Simulation summary

At the revTPSS level, MoWO4 (Cmmm) shows a mean density of states in a window of roughly ±0.2 eV centred on EF of 0.281 states/eV per atom. According to PW91, epsilon-Ag3Sn has a mean density of states in a window of roughly ±0.2 eV centred on EF of 0.290 states/eV per atom. At the DFT-LDA level, CuSnO3 (R32) shows a mean density of states in a window of roughly ±0.2 eV centred on EF of 0.541 states/eV per atom, a spin polarization near EF of -83.69 % and a maximum site-projected spin moment of 0.613 μ_B. At the DFT-LDA level, Y3ScCu4 (Im-3m) (+1.5% (001) biaxial strain) shows a mean density of states in a window of roughly ±0.2 eV centred on EF of 0.628 states/eV per atom, a ΔE vs. the undeformed cell of 3.294 meV per atom and an average in-plane normal stress (+ tensile, − compressive) of 1.997 GPa. According to GGA-PBEsol, InAuH2O4 (Pm) has a mean density of states in a window of roughly ±0.2 eV centred on EF of 0.298 states/eV per atom. At the GGA-PBE level, MgSnGe2Sb4 (Cm) (uniaxial [010] strain of -1.5%) shows a mean density of states in a window of roughly ±0.2 eV centred on EF of 0.372 states/eV per atom and a uniaxial stress σ (positive in tension) of -1.496 GPa. At the GGA-PBEsol level, PbSnO2S (P4/mmm) (fixed BaSnO2S cell) (remark: doubtful) shows a mean density of states in a window of roughly ±0.2 eV centred on EF of 0.100 states/eV per atom. According to r²SCAN, Zn3Cd (I4/mmm) has a mean density of states in a window of roughly ±0.2 eV centred on EF of 0.313 states/eV per atom and a ⟨vF⟩ of 14.05 10⁵ m/s. According to GGA-PBE, Lu2RhCoC2 (Pmmm) (-1.5% biaxial strain in the (100) plane) has a mean density of states in a window of roughly ±0.2 eV centred on EF of 0.517 states/eV per atom. According to GGA-PBE, NiAuSn8 (C222) (uniaxial [001] strain of +3%) has a mean density of states in a window of roughly ±0.2 eV centred on EF of 0.428 states/eV per atom and a uniaxial stress σ (positive in tension) of 2.395 GPa. According to GGA-PBEsol, L12 Fe3Ga (Pm-3m) (uniaxial [001] strain of -1.5%) (remark: doubtful) has a mean density of states in a window of roughly ±0.2 eV centred on EF of 0.452 states/eV per atom and a spin polarization near EF of -26.15 %. At the PBE+D3(BJ) level, Ag2ZnSiO4 (P-3m1) shows a mean density of states in a window of roughly ±0.2 eV centred on EF of 0.473 states/eV per atom. According to RPBE, CuMgSe2 (R3m) (uniaxial [0001] strain of +1%) has a mean density of states in a window of roughly ±0.2 eV centred on EF of 0.718 states/eV per atom, a ⟨vF⟩ of 2.996 10⁵ m/s, a ΔE vs. the undeformed cell of 0.324 meV per atom and a uniaxial stress σ (positive in tension) of 0.482 GPa. At the GGA-PBEsol level, TaOsHgZn (P4mm) (under 8 GPa pressure) shows a mean density of states in a window of roughly ±0.2 eV centred on EF of 0.502 states/eV per atom and a ⟨vF⟩ of 4.495 10⁵ m/s. At the revPBE level, AgPbAs (P42/mmc) shows a mean density of states in a window of roughly ±0.2 eV centred on EF of 0.251 states/eV per atom. At the GGA-PBEsol level, Mg3Li2Au (P-3m1) shows a mean density of states in a window of roughly ±0.2 eV centred on EF of 0.341 states/eV per atom. According to vdW-DF-cx, ZrPt3Si3Ge (Pm) (+2% biaxial strain in the (001) plane, other dimensions held) has a mean density of states in a window of roughly ±0.2 eV centred on EF of 0.438 states/eV per atom. At the RPBE level, GaCrP (P-62m) (uniaxial [1-100] strain of +0.8%) shows a mean density of states in a window of roughly ±0.2 eV centred on EF of 0.722 states/eV per atom, a spin polarization near EF of -4.13 % and a maximum site-projected spin moment of 0.813 μ_B. According to RPBE, rock-salt ZrN (Fm-3m) has a mean density of states in a window of roughly ±0.2 eV centred on EF of 0.345 states/eV per atom and a ⟨vF⟩ of 9.950 10⁵ m/s. According to r²SCAN, ZrCS (C2/m) (+2% biaxial strain in the (001) plane) has a mean density of states in a window of roughly ±0.2 eV centred on EF of 0.205 states/eV per atom. According to DFT-LDA, simple cubic Ge (Pm-3m) has a mean density of states in a window of roughly ±0.2 eV centred on EF of 0.456 states/eV per atom, a ⟨vF⟩ of 14.43 10⁵ m/s, a modulus of rigidity (Hill average) of 27.60 GPa, a VRH Young's modulus of 74.66 GPa, a c11 of 179.7 GPa and a c12 of 36.61 GPa. When Ge (Fd-3m) is measured, the shear modulus is 54.5 GPa (isotropic aggregate from single-crystal data) and the Young's modulus is 128 GPa. According to GGA-PBE, Mn2STe (R3m) (shear strain of +2.25% between the [0001] and [11-20] directions) has a mean density of states in a window of roughly ±0.2 eV centred on EF of 0.533 states/eV per atom, a ⟨vF⟩ of 1.782 10⁵ m/s, a spin polarization near EF of -48.68 %, a maximum site-projected spin moment of 4.346 μ_B, a ΔE vs. the undeformed cell of 0.398 meV per atom and a shear stress σs of 0.248 GPa. According to DFT-LDA, BaTi2SnS6 (P4/mmm) has a mean density of states in a window of roughly ±0.2 eV centred on EF of 0.294 states/eV per atom. According to GGA-PBEsol, BiTiAl2O6 (R3) has a mean density of states in a window of roughly ±0.2 eV centred on EF of 0.526 states/eV per atom, a spin polarization near EF of 99.70 % and a maximum site-projected spin moment of 0.724 μ_B. According to r²SCAN, IrCo2Ni (P-6m2) (fixed FeCo2Ni cell) has a mean density of states in a window of roughly ±0.2 eV centred on EF of 0.830 states/eV per atom, a ⟨vF⟩ of 3.643 10⁵ m/s, a spin polarization near EF of -46.69 % and a maximum site-projected spin moment of 1.898 μ_B. At the GGA-PBE level, NiPtAsI (P3m1) (under 8 GPa pressure) shows a mean density of states in a window of roughly ±0.2 eV centred on EF of 0.465 states/eV per atom and a ⟨vF⟩ of 4.345 10⁵ m/s. At the TPSS level, BaBC7 (Amm2) shows a mean density of states in a window of roughly ±0.2 eV centred on EF of 0.214 states/eV per atom. According to GGA-PBEsol, TaTi2VSi4 (Pmmm) (-3.6% biaxial strain in (001), no Poisson relaxation) has a mean density of states in a window of roughly ±0.2 eV centred on EF of 0.524 states/eV per atom. According to r²SCAN+rVV10, B2 AuCd (Pm-3m) has a mean density of states in a window of roughly ±0.2 eV centred on EF of 0.232 states/eV per atom and a ⟨vF⟩ of 15.81 10⁵ m/s. According to GGA-PBEsol, rutile CrO2 (uniaxial [001] strain of +1%) has a mean density of states in a window of roughly ±0.2 eV centred on EF of 0.248 states/eV per atom, a spin polarization near EF of 100 %, a maximum site-projected spin moment of 1.719 μ_B, a ΔE vs. the undeformed cell of 1.015 meV per atom and a uniaxial stress σ (positive in tension) of 3.701 GPa. According to GGA-PBEsol, Ti2TaW3 (P3m1) (+0.8% (0001) biaxial strain) has a mean density of states in a window of roughly ±0.2 eV centred on EF of 1.075 states/eV per atom, a ΔE vs. the undeformed cell of 1.974 meV per atom and an average in-plane normal stress (+ tensile, − compressive) of 2.801 GPa. According to GGA-PBE, Pb4C3Ge (P-4m2) (+2% biaxial strain in the (001) plane) has a mean density of states in a window of roughly ±0.2 eV centred on EF of 0.215 states/eV per atom.